Relaxed structures from a DFT study of Si on P's site at the Ga core of the 30° Shockley partial in GaP (F-43m)

They can include metastable forms and reference structures, such as a clean host or a free molecule. Learned potentials proposed many of the starting structures, and made any amorphous part.

The defect in the dipole's cell (Ga288P287Si, charge +1), relaxed in r2SCAN:
576
Lattice="20.6184 -18.908 0.9328 19.5518 18.908 -0.8187 0 0 15.4207" pbc="T T T"
P 12.019 9.029 -0.335
Ga 27.62 9.828 -0.279
P 16.534 5.894 -0.173
Ga 25.431 6.683 -0.185
P 18.738 9.033 -0.159
P 25.408 9.036 -0.199
Ga 14.258 9.821 -0.226
Ga 20.964 9.816 -0.151
P 14.283 12.191 -0.21
P 21.068 2.74 -0.058
Ga 16.599 3.538 -0.106
Ga 23.279 3.532 -0.076
P 23.22 5.889 -0.138
Ga 18.763 6.674 -0.14
P 20.967 12.176 -0.123
Ga 16.525 12.967 -0.135
Ga 23.186 12.96 -0.148
P 16.596 15.331 -0.056
P 23.21 15.319 -0.08
Ga 18.834 16.131 -0.029
P 12.473 -0.443 0.142
Ga 14.63 0.395 0.056
Ga 21.187 0.383 0.054
Ga 12.494 -2.808 0.277
Ga 25.802 -2.766 0.256
P 28.169 -6.679 0.394
Ga 10.315 -6.057 0.448
P 30.421 -3.469 0.436
Ga 30.414 -5.859 0.486
P 10.347 -3.744 0.454
P 8.07 -6.74 0.566
Ga 5.862 -2.79 0.683
Ga 32.69 -2.72 0.805
P 5.904 -0.414 0.816
Ga 3.755 0.423 0.917
P 39.624 -0.405 1.04
Ga 37.42 0.4 1.091
P 4.059 2.771 1.148
P 32.85 -0.354 1.183
Ga 6.33 3.54 1.216
P 6.385 5.901 1.318
Ga 33.162 3.622 1.438
P 33.201 5.965 1.474
Ga 8.641 6.657 1.502
P 9.213 -0.603 1.614
P 10.987 2.693 1.626
P 30.952 2.894 1.621
Ga 28.746 6.749 1.627
P 28.741 9.088 1.635
Ga 10.897 9.847 1.564
Ga 13.216 3.524 1.737
P 13.165 5.883 1.663
P 26.551 5.917 1.738
Ga 15.401 6.674 1.74
P 15.387 9.036 1.713
Ga 24.296 9.817 1.738
P 17.726 2.745 1.846
Ga 26.593 3.561 1.811
P 19.884 5.888 1.797
Ga 22.104 6.673 1.79
P 22.078 9.031 1.773
Ga 17.621 9.818 1.767
P 17.637 12.18 1.794
P 24.293 12.172 1.762
Ga 19.866 12.968 1.814
P 28.88 -0.398 1.931
P 24.396 2.748 1.859
Ga 19.947 3.53 1.859
P 19.92 15.33 1.89
Ga 22.146 16.13 1.876
P 15.656 -0.401 2.037
P 22.312 -0.407 1.995
Ga 11.305 0.372 1.995
Ga 17.868 0.391 1.998
Ga 24.514 0.39 1.977
P 18.01 -16.141 2.107
Ga 20.237 -15.342 2.078
P 20.226 -3.546 2.116
Ga 15.78 -2.758 2.135
Ga 22.446 -2.765 2.126
P 20.297 -12.982 2.158
Ga 15.868 -12.172 2.216
Ga 22.53 -12.197 2.171
P 15.868 -9.82 2.241
P 22.55 -9.836 2.202
Ga 24.788 -9.057 2.247
Ga 18.091 -9.04 2.201
P 18.067 -6.684 2.188
P 24.778 -6.694 2.225
Ga 20.291 -5.904 2.175
P 13.574 -3.559 2.221
P 26.967 -3.543 2.216
Ga 30.933 0.629 2.232
Ga 13.614 -5.916 2.261
Ga 27.016 -5.908 2.294
Ga 9.19 -2.889 2.305
Ga 29.202 -2.732 2.271
P 29.281 -9.871 2.395
Ga 11.417 -9.064 2.371
P 11.405 -6.718 2.397
P 31.535 -6.68 2.451
Ga 6.956 -5.96 2.508
Ga 33.785 -5.92 2.642
P 6.974 -3.609 2.557
Ga 7.209 0.39 2.626
P 33.841 -3.552 2.716
Ga 36.104 -2.783 2.809
P 2.728 -0.409 2.849
Ga 0.532 0.404 2.896
P 36.33 -0.419 3.003
Ga 34.142 0.371 3.079
P 7.498 2.707 3.131
P 34.251 2.759 3.309
Ga 32.096 6.736 3.42
Ga 9.78 3.441 3.478
P 9.775 5.829 3.461
P 29.858 6.027 3.544
P 12.017 9.033 3.516
Ga 29.877 3.706 3.557
Ga 12.015 6.655 3.564
Ga 14.259 9.818 3.629
Ga 27.627 9.845 3.58
P 14.281 12.187 3.647
P 14.354 2.736 3.706
P 27.725 2.763 3.716
P 16.529 5.887 3.684
P 23.226 5.894 3.718
Ga 18.76 6.671 3.717
Ga 25.436 6.696 3.668
P 18.741 9.032 3.697
P 25.413 9.049 3.658
Ga 20.967 9.819 3.705
P 20.979 12.181 3.732
Ga 16.522 12.963 3.723
Ga 23.203 12.971 3.707
P 21.073 2.745 3.799
Ga 16.589 3.527 3.754
Ga 23.282 3.536 3.779
P 16.58 15.327 3.802
P 23.257 15.335 3.774
Ga 18.818 16.126 3.829
P 19.006 -0.402 3.924
P 25.61 -0.408 3.931
Ga 14.48 0.388 3.935
Ga 21.211 0.388 3.914
Ga 27.8 0.38 3.871
P 21.334 -16.138 3.998
Ga 23.574 -15.341 4.015
Ga 19.112 -2.759 4.034
P 12.234 -0.418 4.04
Ga 16.908 -15.34 4.05
P 16.965 -12.978 4.124
P 23.642 -12.981 4.102
Ga 19.189 -12.19 4.093
P 19.201 -9.83 4.125
Ga 21.431 -9.048 4.126
P 21.412 -6.688 4.111
Ga 16.956 -5.903 4.117
Ga 23.645 -5.912 4.138
P 23.585 -3.552 4.071
P 16.9 -3.547 4.06
Ga 12.441 -2.77 4.137
Ga 25.815 -2.765 4.109
Ga 25.886 -12.202 4.168
P 25.917 -9.835 4.189
Ga 14.761 -9.043 4.181
P 14.739 -6.692 4.174
P 28.173 -6.673 4.249
P 12.547 -9.834 4.264
Ga 28.163 -9.053 4.296
Ga 10.259 -5.895 4.313
Ga 30.416 -5.849 4.34
P 10.222 -3.506 4.325
P 30.441 -3.453 4.253
P 8.06 -6.713 4.426
Ga 5.936 -2.791 4.533
Ga 32.732 -2.752 4.648
P 6.18 -0.424 4.629
Ga 3.933 0.396 4.744
Ga 31.01 0.626 4.733
P 39.587 -0.411 4.912
P 33.063 -0.417 5.025
Ga 37.397 0.401 4.965
P 4.088 2.758 4.995
Ga 6.347 3.529 5.057
P 6.395 5.895 5.162
Ga 33.193 3.626 5.255
P 33.213 5.968 5.323
Ga 8.645 6.657 5.35
P 30.999 2.876 5.425
Ga 10.897 9.849 5.416
P 10.944 2.668 5.505
P 13.153 5.865 5.519
Ga 28.747 6.75 5.488
P 28.742 9.089 5.496
Ga 13.196 3.499 5.599
Ga 26.598 3.558 5.622
P 26.553 5.916 5.587
Ga 15.393 6.664 5.595
Ga 22.104 6.673 5.644
P 15.383 9.029 5.568
P 22.076 9.03 5.63
Ga 17.619 9.813 5.621
Ga 24.294 9.814 5.595
P 17.639 12.177 5.648
P 24.287 12.167 5.625
P 17.729 2.746 5.7
P 24.401 2.748 5.712
Ga 19.949 3.532 5.713
P 19.884 5.889 5.652
Ga 19.869 12.967 5.666
P 19.927 15.33 5.735
Ga 22.152 16.135 5.717
P 15.675 -0.406 5.836
P 29.079 -0.342 5.77
Ga 17.879 0.392 5.824
Ga 24.52 0.389 5.846
Ga 20.232 -15.338 5.934
P 22.316 -0.405 5.865
P 18.005 -16.139 5.96
P 20.296 -12.978 6.013
Ga 22.528 -12.188 6.027
P 18.068 -6.681 6.048
Ga 20.293 -5.902 6.033
P 13.576 -3.564 6.044
P 20.231 -3.544 5.974
Ga 15.781 -2.762 5.976
Ga 22.453 -2.764 5.979
Ga 11.177 0.363 6.045
Ga 15.877 -12.168 6.066
P 15.873 -9.816 6.1
P 22.553 -9.828 6.057
Ga 18.095 -9.038 6.058
Ga 24.792 -9.048 6.105
P 24.788 -6.683 6.08
Ga 13.618 -5.92 6.101
P 26.997 -3.523 6.062
Ga 29.239 -2.696 6.099
P 29.282 -9.871 6.248
Ga 11.418 -9.067 6.189
P 11.407 -6.722 6.188
Ga 27.03 -5.893 6.152
P 31.532 -6.676 6.304
Ga 6.949 -5.97 6.38
Ga 9.157 -2.886 6.375
Ga 33.785 -5.932 6.504
P 6.95 -3.624 6.454
P 33.84 -3.564 6.582
P 2.755 -0.401 6.646
Ga 36.099 -2.783 6.674
Ga 0.55 0.404 6.717
Ga 7.08 0.407 6.681
P 36.31 -0.414 6.892
Ga 34.134 0.429 6.941
P 7.46 2.734 7.008
P 9.155 -0.596 7.061
P 34.259 2.789 7.157
Ga 9.756 3.46 7.347
P 9.766 5.84 7.318
Ga 32.097 6.75 7.262
Ga 29.88 3.634 7.351
P 29.879 5.976 7.387
Ga 12.012 6.653 7.416
P 12.019 9.026 7.363
Ga 27.62 9.828 7.44
P 16.533 5.895 7.539
Ga 25.433 6.682 7.52
P 25.409 9.035 7.513
Ga 14.259 9.817 7.485
P 14.285 12.185 7.507
P 14.374 2.738 7.559
P 27.714 2.791 7.557
Ga 16.597 3.539 7.606
Ga 23.282 3.533 7.63
P 23.222 5.89 7.574
Ga 18.762 6.675 7.571
P 18.737 9.034 7.554
Ga 20.963 9.817 7.561
P 20.967 12.176 7.589
Ga 16.526 12.964 7.577
Ga 23.186 12.961 7.564
P 23.211 15.32 7.633
Ga 27.89 0.444 7.658
P 21.071 2.742 7.655
P 16.601 15.33 7.652
Ga 18.838 16.13 7.681
P 21.339 -16.139 7.847
P 18.975 -0.399 7.784
P 25.693 -0.399 7.767
Ga 14.628 0.395 7.768
Ga 21.192 0.384 7.774
Ga 16.926 -15.332 7.907
Ga 23.581 -15.344 7.86
P 23.644 -12.984 7.949
Ga 19.194 -12.187 7.95
P 16.888 -3.541 7.917
P 23.597 -3.542 7.919
Ga 19.105 -2.756 7.889
P 12.472 -0.443 7.853
P 16.97 -12.973 7.979
Ga 25.891 -12.212 8.018
P 19.206 -9.827 7.98
P 25.918 -9.842 8.042
Ga 14.753 -9.038 8.034
Ga 21.435 -9.044 7.982
P 14.726 -6.683 8.031
P 21.42 -6.684 7.965
Ga 16.947 -5.899 7.973
Ga 23.654 -5.905 7.993
Ga 12.493 -2.808 7.988
Ga 25.831 -2.764 7.957
P 12.529 -9.81 8.117
P 28.17 -6.678 8.106
P 30.411 -3.461 8.091
Ga 28.162 -9.058 8.153
Ga 10.315 -6.056 8.16
Ga 30.413 -5.858 8.204
P 10.346 -3.743 8.166
P 8.07 -6.74 8.282
Ga 5.862 -2.79 8.396
Ga 32.688 -2.792 8.503
P 5.904 -0.414 8.53
Ga 3.755 0.423 8.633
P 32.956 -0.409 8.822
P 39.627 -0.407 8.767
Ga 37.425 0.401 8.823
P 4.057 2.77 8.86
Ga 6.329 3.539 8.926
P 6.384 5.899 9.028
Ga 33.218 3.643 9.106
Ga 30.966 0.634 9.217
P 33.21 5.978 9.169
Ga 8.639 6.655 9.211
P 9.212 -0.602 9.325
P 10.986 2.694 9.336
P 30.992 2.919 9.303
Ga 28.759 6.725 9.332
P 28.747 9.07 9.349
Ga 10.9 9.838 9.264
Ga 13.214 3.526 9.446
P 13.162 5.886 9.372
P 26.557 5.913 9.443
P 15.384 9.037 9.427
Ga 24.295 9.816 9.448
Ga 26.595 3.56 9.486
P 19.882 5.889 9.507
Ga 15.398 6.676 9.451
Ga 22.103 6.674 9.499
P 22.077 9.031 9.485
Ga 17.618 9.819 9.479
P 17.634 12.182 9.508
P 24.293 12.171 9.474
Ga 19.864 12.967 9.527
P 17.724 2.746 9.557
P 24.404 2.746 9.563
Ga 19.946 3.532 9.568
P 19.918 15.33 9.603
Ga 22.144 16.129 9.589
P 15.653 -0.401 9.747
P 22.343 -0.404 9.703
P 28.971 -0.384 9.663
Ga 11.304 0.372 9.706
Ga 17.864 0.392 9.709
Ga 24.558 0.388 9.679
P 18.013 -16.138 9.818
Ga 20.241 -15.341 9.79
P 20.239 -3.541 9.823
Ga 15.779 -2.758 9.845
Ga 22.465 -2.763 9.831
P 20.298 -12.98 9.868
Ga 15.881 -12.166 9.919
Ga 22.532 -12.195 9.882
P 15.872 -9.816 9.949
P 22.553 -9.833 9.912
Ga 18.096 -9.037 9.91
P 18.071 -6.681 9.897
P 24.787 -6.687 9.935
Ga 20.297 -5.9 9.885
P 13.574 -3.56 9.932
P 26.988 -3.527 9.906
Ga 24.79 -9.052 9.959
Ga 13.614 -5.918 9.972
Ga 27.029 -5.899 10.014
Ga 9.189 -2.889 10.017
Ga 29.25 -2.753 10
P 29.279 -9.876 10.106
Ga 11.419 -9.069 10.078
P 11.405 -6.722 10.107
P 31.532 -6.704 10.158
Ga 6.955 -5.959 10.22
P 6.974 -3.609 10.27
Ga 7.211 0.39 10.338
Ga 33.772 -5.922 10.355
P 33.848 -3.55 10.434
Ga 36.096 -2.789 10.51
P 2.727 -0.41 10.566
Ga 0.53 0.403 10.618
P 36.265 -0.41 10.72
Ga 34.09 0.455 10.791
P 7.499 2.707 10.842
P 34.25 2.807 11.018
Ga 32.106 6.726 11.126
Ga 9.78 3.442 11.189
P 9.774 5.83 11.171
P 12.014 9.033 11.227
Ga 29.849 3.646 11.261
P 29.878 5.977 11.251
Ga 12.014 6.657 11.275
Ga 14.252 9.825 11.342
Ga 27.629 9.838 11.287
P 14.352 2.739 11.416
P 27.697 2.782 11.428
P 16.527 5.888 11.395
P 23.226 5.893 11.425
Ga 18.758 6.672 11.427
Ga 25.436 6.691 11.374
P 18.738 9.033 11.408
P 25.414 9.045 11.366
Ga 20.965 9.819 11.415
P 14.272 12.195 11.363
P 20.978 12.181 11.443
Ga 16.513 12.97 11.434
Ga 23.201 12.97 11.417
P 21.075 2.743 11.505
Ga 16.588 3.528 11.464
Ga 23.283 3.536 11.482
P 16.571 15.336 11.514
P 23.256 15.334 11.485
Ga 18.809 16.127 11.54
P 19.008 -0.403 11.627
P 25.665 -0.409 11.637
Ga 14.477 0.39 11.645
Ga 21.214 0.386 11.613
Ga 27.848 0.437 11.59
P 21.331 -16.14 11.713
Ga 23.571 -15.344 11.727
Ga 19.117 -2.76 11.741
Ga 16.929 -15.328 11.762
P 16.966 -12.969 11.836
P 23.637 -12.986 11.813
Ga 19.193 -12.186 11.804
P 19.203 -9.826 11.835
Ga 21.433 -9.045 11.836
P 21.417 -6.685 11.821
Ga 16.956 -5.905 11.826
Ga 23.651 -5.908 11.848
P 16.903 -3.548 11.769
P 23.6 -3.545 11.779
Ga 12.441 -2.771 11.847
Ga 25.841 -2.775 11.815
P 12.232 -0.419 11.75
Ga 25.88 -12.209 11.879
P 25.908 -9.847 11.899
Ga 14.762 -9.047 11.89
P 14.739 -6.695 11.883
P 12.546 -9.843 11.972
Ga 28.149 -9.062 12.006
P 28.17 -6.698 11.96
Ga 10.26 -5.898 12.023
P 10.222 -3.509 12.035
Si 30.427 -3.469 11.973
P 8.061 -6.718 12.134
Ga 30.413 -5.851 12.051
Ga 5.935 -2.79 12.244
P 6.183 -0.424 12.34
Ga 32.679 -2.774 12.366
Ga 3.936 0.396 12.455
P 39.556 -0.408 12.623
P 32.963 -0.388 12.702
Ga 37.356 0.404 12.682
P 4.089 2.757 12.705
Ga 6.347 3.529 12.767
P 6.394 5.893 12.872
Ga 33.208 3.637 12.989
P 33.206 5.974 13.042
Ga 8.644 6.657 13.061
Ga 10.899 9.845 13.137
Ga 30.964 0.625 13.177
P 10.944 2.67 13.216
P 30.981 2.917 13.185
P 13.151 5.869 13.232
Ga 28.752 6.732 13.196
P 28.744 9.075 13.197
Ga 13.195 3.503 13.311
P 26.55 5.918 13.298
Ga 15.391 6.667 13.306
P 15.381 9.031 13.278
P 22.076 9.029 13.339
Ga 17.616 9.816 13.331
Ga 24.294 9.812 13.304
P 24.288 12.165 13.334
P 17.73 2.745 13.408
P 24.391 2.746 13.418
Ga 19.95 3.53 13.421
Ga 26.58 3.566 13.36
P 19.885 5.888 13.36
Ga 22.105 6.672 13.353
P 17.635 12.18 13.356
Ga 19.866 12.968 13.376
P 19.922 15.331 13.445
Ga 22.148 16.135 13.426
P 15.675 -0.406 13.544
Ga 17.879 0.39 13.529
Ga 24.516 0.387 13.54
Ga 20.227 -15.339 13.648
P 22.313 -0.408 13.56
P 28.957 -0.388 13.573
P 17.995 -16.138 13.678
P 20.291 -12.98 13.725
Ga 22.525 -12.191 13.739
Ga 20.293 -5.904 13.742
P 20.232 -3.545 13.683
Ga 15.781 -2.763 13.684
Ga 22.456 -2.767 13.686
Ga 15.877 -12.168 13.782
P 15.87 -9.817 13.812
P 22.549 -9.831 13.768
Ga 24.787 -9.052 13.814
Ga 18.094 -9.039 13.769
P 18.067 -6.683 13.757
P 24.784 -6.688 13.792
Ga 13.618 -5.923 13.811
P 13.576 -3.566 13.753
P 26.967 -3.53 13.8
Ga 29.226 -2.772 13.844
Ga 11.178 0.364 13.755
Ga 11.419 -9.074 13.9
P 11.407 -6.728 13.897
Ga 27.026 -5.901 13.855
P 29.281 -9.874 13.958
P 31.53 -6.696 14.017
Ga 6.949 -5.971 14.086
Ga 9.158 -2.887 14.085
Ga 33.767 -5.909 14.216
P 6.95 -3.625 14.163
P 33.834 -3.533 14.302
Ga 36.084 -2.779 14.391
P 2.752 -0.401 14.351
Ga 0.547 0.404 14.417
Ga 7.082 0.408 14.391
P 36.237 -0.403 14.598
Ga 34.043 0.449 14.717
P 7.462 2.735 14.719
P 9.156 -0.596 14.771
P 34.239 2.803 14.899
P 9.767 5.841 15.03
Ga 32.089 6.746 14.993
Ga 9.757 3.461 15.058
P 29.866 5.983 15.108
Ga 12.013 6.655 15.134
Ga 29.848 3.645 15.152
P 14.375 2.738 15.269
P 27.684 2.793 15.287
Ga 27.797 0.445 15.443
P 18.972 -0.401 15.489
P 25.623 -0.405 15.48
P 21.338 -16.14 15.556
Ga 16.914 -15.331 15.627
Ga 23.58 -15.344 15.569
P 23.577 -3.55 15.641
P 16.886 -3.542 15.626
Ga 19.104 -2.758 15.597
P 16.963 -12.973 15.696
P 23.643 -12.985 15.659
Ga 19.189 -12.189 15.663
Ga 25.89 -12.213 15.727
P 19.202 -9.83 15.692
Ga 14.751 -9.04 15.748
Ga 21.431 -9.048 15.693
P 14.725 -6.685 15.741
P 21.414 -6.689 15.677
Ga 16.945 -5.9 15.683
Ga 23.646 -5.911 15.702
P 12.527 -9.812 15.831
P 25.917 -9.844 15.752
Ga 28.161 -9.058 15.859
